{"compound": "reduced-density amorphous InGaZnO4 (ρ = 4.75 g cm⁻³)", "system": "O atom (neighbours Ga at 1.99 Å (which has 5 O), In at 2.01 Å (4 O), Zn at 2.02 Å (4 O); 2.78 Å from the defect) at interstitial H (charge -1; as H on metal; nearest metals Zn at 1.6 Å, In at 2.5 Å, Zn at 2.7 Å, Zn at 3.0 Å and In at 3.1 Å)", "method": "HSE06 on r2SCAN geometries", "remark": "such values missed their lab check; a learned potential made the glass; usually not the lowest form at this charge; includes a lasting rearrangement of the glass", "¹⁷O quadrupole coupling constant (C_Q) [MHz]": -3.78, "η_Q": 0.74}